Simulation summary

| Crystal | Space group | System | observed | Theory | Remark | Result |
|---|---|---|---|---|---|---|
| tetragonal Zr<sub>2</sub>WSi<sub>2</sub> | P4/mbm | (100)-oriented surface, d<sub>slab</sub> = 13.3 Å | - | r²SCAN+SOC | - | D(E) averaged from about 0.2 eV below to about 0.2 eV above E<sub>F</sub> 0.624 states/eV per atom |
| orthorhombic Ti<sub>3</sub>Ir | Immm | - | Ti3Ir (A15, Pm-3n): band gap = 0 eV (a metal, no gap) | HSE03 | - | calculated energy gap 0.00 eV |
| Cr4AgZnTe8 | F-43m | - | - | HISS | - | largest local magnetic moment (spin contribution) 3.472 μ_B |
| orthorhombic VW | Imma | (001)-oriented surface, d<sub>slab</sub> = 13.0 Å | - | r2SCAN | - | nearest-neighbor distance averaged over all atoms 2.629 Å; vertical distance between the film's topmost and bottommost nuclei 10.84 Å; shortest nearest-neighbor distance 2.610 Å |
| monoclinic Cu<sub>3</sub>AgCd<sub>2</sub>Ge<sub>2</sub>Te<sub>8</sub> | C2 | - | - | TM | doubtful: it includes the strain energy of another functional's geometry | heat of formation -0.07 eV per atom |
| tetragonal ordered Ta<sub>0.8</sub>Nb<sub>0.2</sub>Mo | P4/mmm | (101)-oriented surface, d<sub>slab</sub> = 9.4 Å | - | optB88-vdW | - | vacuum work function 4.20 eV |
| C15 Mg<sub>2</sub>Th | - | - | - | r²SCAN+SOC | - | D(E) averaged from about 0.4 eV below to about 0.4 eV above E<sub>F</sub> 0.919 states/eV per atom |
| copper molybdate-III | - | hydrogen substituting for oxygen (next to 1 Cu and 2 Mo), with 12.5% hydrogen | - | r²SCAN0 | not the ground state | net μ<sub>spin</sub> per cell 1 μ_B; largest local magnetic moment (spin contribution) 0.815 μ_B |
| cubic Cu<sub>4</sub>SnSb | F-43m | neutral tin-on-antimony antisite defect, 24-atom supercell, referenced to the pure elements | - | r2SCAN | - | energy of formation -0.31 eV |
| Sr2Pd4ZnP3 | P-4m2 | - | - | vdW-DF3-opt1 | - | D(E) averaged from about 0.4 eV below to about 0.4 eV above E<sub>F</sub> 0.473 states/eV per atom |
| SiBiTe<sub>3</sub> | - | isolated sheet | - | LDA | - | ionisation energy 5.55 eV |
| trigonal Co<sub>2</sub>NiCu<sub>3</sub> | P3m1 | - | - | MS0 | - | D(E) averaged from about 0.2 eV below to about 0.2 eV above E<sub>F</sub> 0.496 states/eV per atom; near-E<sub>F</sub> spin polarization -36.25 %; largest local magnetic moment (spin contribution) 1.878 μ_B |
| inverse Heusler Mn2CoGe | F-43m | Pb substituting for Co, 1 in 8 | - | PBEsol | doubtful | cell length a 5.763 Å; average distance from the dopant site to its 8 nearest neighbors 2.667 Å; relative change in volume per atom 6.243 % |
| NbW2Mo5 | I4/mmm | - | - | PET-OMAD-S (machine-learned potential) | - | mean atomic volume 15.7 Å^3/atom |
| orthorhombic Nb<sub>8</sub>Zn<sub>2</sub>C<sub>4</sub>AsP | Imm2 | - | - | MACE-MPA-0 (machine-learned potential) | - | Hill-averaged shear modulus G<sub>H</sub> 90.10 GPa; Young's modulus (Voigt–Reuss–Hill average) 231.0 GPa; highest Γ-point phonon frequency of the simulation cell 562.3 1/cm; energy of mixing ΔE<sub>mix</sub> (reference states: Nb<sub>4</sub>ZnC<sub>2</sub>P and Nb<sub>4</sub>ZnC<sub>2</sub>As, both in space group P-6m2) 5.768 meV per atom; ν<sub>VRH</sub> 0.282; v<sub>L</sub> (polycrystal) 6.358 km s⁻¹ |
| Ba3Cu3Si2 | R-3m | neutral H interstitial, 32-atom cell, from the pure elements | - | PBEsol | - | energy of formation -0.13 eV |
| rhombohedral CuGePSe | R3m | (11-20)-oriented surface, d<sub>slab</sub> = 17.3 Å | - | HSE06 | doubtful | calculated minimum vertical band gap 0.414 eV |
| orthorhombic TiCoAs | Pnma | zirconium substituting for titanium, substitution level 1/8 | - | PBEsol | - | energy of substitution -0.08 eV |
| orthorhombic Cs<sub>3</sub>ReO<sub>4</sub> | Imm2 | - | - | HSE06 | doubtful | calculated largest energy gap near the Fermi level 2.982 eV |
| orthorhombic VCu<sub>5</sub>Al<sub>2</sub> | Pmmm | neutral copper vacancy (next to 4 Al, 2 Cu and 2 V), calculated in a cell of 32 atoms | - | HSE12 | - | D(E) averaged from about 0.4 eV below to about 0.4 eV above E<sub>F</sub> 0.176 states/eV per atom; net μ<sub>spin</sub> per cell 0.000 μ_B; largest local magnetic moment (spin contribution) 2.494 μ_B |
| monoclinic ordered Cd<sub>0.2</sub>Hg<sub>0.6</sub>Zn<sub>0.2</sub>S | Cm | neutral mercury vacancy (site 3 of 3), 30-atom supercell, referenced to the pure elements | - | r²SCAN+rVV10 | - | energy of formation 2.64 eV |
| monoclinic ordered Sb<sub>2</sub>AsTe<sub>1.5</sub>Se<sub>0.5</sub> | Cm | - | - | rev-vdW-DF2 | - | mean atomic volume 29.0 Å^3/atom |
| BaMgZnGa2 | I-4m2 | (100) surface, 9.1 Å film | - | r2SCAN | - | nearest-neighbor distance averaged over all atoms 2.774 Å; vertical distance between the film's topmost and bottommost nuclei 7.021 Å; shortest nearest-neighbor distance 2.538 Å |
| tetragonal Ba<sub>5</sub>Mg | P4/mmm | (110)-oriented surface, d<sub>slab</sub> = 12.3 Å | - | r²SCAN+D3(BJ) | - | surface energy σ 0.38 J/m² |